Calculated properties

SrZrSiO5 [C2/c] by r²SCAN, from the elastic constants → compressional wave speed in the polycrystal 6.62 km s⁻¹, polycrystalline transverse sound velocity 3.56 km s⁻¹, elastic Debye temperature 481 K
NbBe4C3 [R-3m] by r²SCAN, from the elastic constants → compressional wave speed in the polycrystal 11.19 km s⁻¹, polycrystalline transverse sound velocity 7.28 km s⁻¹, elastic Debye temperature 1192 K
RbCuSb2Te4 [Cmcm] by r²SCAN, from the elastic constants → compressional wave speed in the polycrystal 2.93 km s⁻¹, polycrystalline transverse sound velocity 1.54 km s⁻¹, elastic Debye temperature 153 K
caesium hafnium iodide (Cs₂HfI₆) [Fm-3m, #225] by r²SCAN+rVV10, from the elastic constants → compressional wave speed in the polycrystal 2.17 km s⁻¹, polycrystalline transverse sound velocity 1.22 km s⁻¹, elastic Debye temperature 114 K
NiAs-type titanium monoantimonide by PBE, from the elastic constants → compressional wave speed in the polycrystal 4.87 km s⁻¹, polycrystalline transverse sound velocity 2.66 km s⁻¹, elastic Debye temperature 302 K
MoNaO₂ [R-3m, #166] by r²SCAN+U, from the elastic constants → compressional wave speed in the polycrystal 5.88 km s⁻¹, polycrystalline transverse sound velocity 3.29 km s⁻¹, elastic Debye temperature 478 K
C₄Li₃Nb₂Sc₃ [P-3m1, #164] by PBEsol, from the elastic constants → compressional wave speed in the polycrystal 5.40 km s⁻¹, polycrystalline transverse sound velocity 3.05 km s⁻¹, elastic Debye temperature 307 K
CaAl2Si2-type As₂BaMg₂ by r²SCAN+rVV10, from the elastic constants → compressional wave speed in the polycrystal 4.91 km s⁻¹, polycrystalline transverse sound velocity 3.00 km s⁻¹, elastic Debye temperature 328 K
cadmium metaarsenate (CdAs₂O₆) [P-31m, #162] by r²SCAN+rVV10, from the elastic constants → compressional wave speed in the polycrystal 6.49 km s⁻¹, polycrystalline transverse sound velocity 3.46 km s⁻¹, elastic Debye temperature 505 K
BeCo₂Fe [Fm-3m, #225] by PBEsol, from the elastic constants → compressional wave speed in the polycrystal 6.92 km s⁻¹, polycrystalline transverse sound velocity 3.84 km s⁻¹, elastic Debye temperature 588 K
PbSnMo2S6 [Pc] by r²SCAN+rVV10, from the elastic constants → compressional wave speed in the polycrystal 3.57 km s⁻¹, polycrystalline transverse sound velocity 1.86 km s⁻¹, elastic Debye temperature 185 K
Mg₅Pb₂Se₇ [R-3m, #166] by r²SCAN+rVV10, from the elastic constants → compressional wave speed in the polycrystal 4.48 km s⁻¹, polycrystalline transverse sound velocity 2.59 km s⁻¹, elastic Debye temperature 302 K
TlAlSi2S6 [I4/mcm] by r²SCAN+rVV10, from the elastic constants → compressional wave speed in the polycrystal 3.55 km s⁻¹, polycrystalline transverse sound velocity 2.03 km s⁻¹, elastic Debye temperature 209 K
Br₄HgTl₂ [Pbam, #55] by PBEsol, from the elastic constants → compressional wave speed in the polycrystal 2.04 km s⁻¹, polycrystalline transverse sound velocity 0.98 km s⁻¹, elastic Debye temperature 102 K
Au₃KS₂ [P-3m1, #164] by r²SCAN+rVV10, from the elastic constants → compressional wave speed in the polycrystal 2.01 km s⁻¹, polycrystalline transverse sound velocity 0.95 km s⁻¹, elastic Debye temperature 107 K
F₄MoNa [C2/c, #15] by r²SCAN, from the elastic constants → compressional wave speed in the polycrystal 4.24 km s⁻¹, polycrystalline transverse sound velocity 2.41 km s⁻¹, elastic Debye temperature 332 K